Simulation summary

rev-vdW-DF2//r²SCAN+rVV10 run on amorphous SiO2 with 4.1 OH per nm², reaction O-H* + HfCl4 → O-HfCl3* + HCl at a full inhibitor layer of trimethoxy(phenyl)silane (bound by SiPh(OMe)3 + H* → SiC8H11O2* + CH4O; 2.1 per nm²), 1.45 nm² cell (remark: not checked against measurements; one patch of a glass that a learned potential made; the slab has a lower form) finished: ΔETS (vs. separated reactants) = -0.44 eV, transition-state energy relative to the adsorbed state = 0.61 eV, transition-state energy difference between the inhibited and uninhibited surfaces (inhibited − uninhibited, each at its best site) = 0.02 eV, ΔE, separated reactants → adsorbed products = -0.62 eV, reaction energy between isolated reactants and isolated products = -0.36 eV
r²SCAN+rVV10 run on clean (111) facet of Cu, reaction RuO4 → RuO3* + O* at a full inhibitor layer of (dimethylamino)dimethyl(octyl)silane (bound by SiMe2(nOct)(NMe2) → SiC12H28N* + ½ H2; 1.3 per nm²), in-plane cell area 1.48 nm² (remark: not checked against measurements) finished: ΔETS (vs. separated reactants) = -3.13 eV, transition-state energy relative to the adsorbed state = 0.88 eV, transition-state energy difference between the inhibited and uninhibited surfaces (inhibited − uninhibited, each at its best site) = -0.32 eV, ΔE, separated reactants → adsorbed products = -3.23 eV
rev-vdW-DF2//r²SCAN+rVV10 run on clean (100) surface of TiN, reaction [C2H5O]* + Ru(PhEt)(Et-chd) → [C2H5O]Ru(PhEt)* + Et-chd (Ru(PhEt)(Et-chd) = (1-ethyl-1,4-cyclohexadiene)(ethylbenzene)ruthenium) at a full inhibitor layer of ethanol (bound by EtOH → C2H5O* + ½ H2; 6.7 per nm²), in-plane cell area 1.78 nm² (remark: not checked against measurements; from a constrained structure, not a true saddle) finished: ΔETS (vs. separated reactants) = 5.61 eV
rev-vdW-DF2//r²SCAN+rVV10 run on clean (110) facet of W, reaction HfCp(NMe2)3 → C11H22HfN3* + H* (by C-H scission; HfCp(NMe2)3 = (cyclopentadienyl)tris(dimethylamido)hafnium) at a full inhibitor layer of 1-hexyne (bound by BuCCH → C6H9* + ½ H2; 5.4 per nm²), in-plane cell area 1.48 nm² (remark: not checked against measurements; from a constrained structure, not a true saddle) finished: ΔETS (vs. separated reactants) = 4.98 eV, transition-state energy relative to the adsorbed state = 5.51 eV, transition-state energy difference between the inhibited and uninhibited surfaces (inhibited − uninhibited, each at its best site) = 7.65 eV